When the (10-10) facet of TaMoAs2 (space group P-3m1) (8.6-Å-thick slab) is calculated with r²SCAN, the E_surf is 1.50 J m-2. When In at the Si position in SrPdAuSi2 (space group I-4m2) (substitution level 1/10) is calculated with r²SCAN, the substitutional energy is 0.01 eV. We ran HLE16 on Sc2CrH6 (space group Fm-3m) and found that its birefringence Δn (ne − no) is 0.000. We ran PET-OMat-S (machine-learned potential) on a neutral Hf vacancy (4-fold site) in a sheet of ordered HfS1.5Te0.5 (supercell size: 36 atoms, reference: pure elements) and found that its formation energy is 5.28 eV. We ran HSE06 on the (110) surface of NbRu3Co2Al4 (space group P4mm) (4.2 Å film) and found that its electronic density of states near the Fermi level (within about 0.2 eV) is 0.385 states/eV per atom, its spin polarisation near the Fermi level is 12.57 % and its largest local magnetic moment (spin contribution) is 1.948 μ_B. When Pb3CdSSe3 (space group Cm) is calculated with SevenNet-0 (machine-learned potential) (remark: without LO-TO splitting), the ω_max(Γ) is 184 cm^-1. We ran r²SCAN on the (100) facet of Ti5WZn2 (space group I4/mmm) (4.5-Å-thick slab) and found that its work function Φ is 4.26 eV. We ran r²SCAN on the (10-10) facet of LiYCu2P2 (space group P-3m1) (6.8-Å-thick slab) and found that its work function Φ is 4.44 eV. When a neutral Pd vacancy in Pt2Pd (space group I4/mmm) (Pd-rich case, periodic cell with 27 atoms) is calculated with PBEsol, the formation energy is 1.33 eV. When Ti2Cu3Al (space group P63/mmc) is calculated with r2SCAN+D3(BJ) (remark: doubtful: it includes the strain energy of another functional's geometry), the E_form is -0.28 eV atom⁻¹. When the (001) facet of SnTe3 (space group P4/nmm) (12.9-Å-thick slab) is calculated with MS-PBEl (remark: doubtful: it includes the strain energy of another functional's geometry), the E_surf is 0.05 J m-2. When S at the Se position in Th2N2Se (space group P-3m1) (substitution level 1/6) is calculated with PET-OMat-S (machine-learned potential), the substitutional energy is -0.28 eV. We ran HSE06 on La2AgAuSi2 (space group C2/m) and found that its calculated bandgap energy is 0.00 eV. We ran HSE06+D3 on ordered In0.25Ga0.75Te0.25Se0.75 (space group Cm) and found that its calculated bandgap energy is 1.37 eV. We ran PET-OMat-S (machine-learned potential) on LaAuZn2Ge (space group I4mm) and found that its atomic volume is 20.6 Å³ per atom. When P at the Se position in ordered MoSe0.5Te1.5 (space group P2/m) (substitution level 1/4) is calculated with r²SCAN (remark: doubtful: the moment doesn't fit the electron count, so bands are partly filled on this k-mesh), the net μ_spin per cell is 0.555 μ_B and the largest local magnetic moment (spin contribution) is 0.095 μ_B.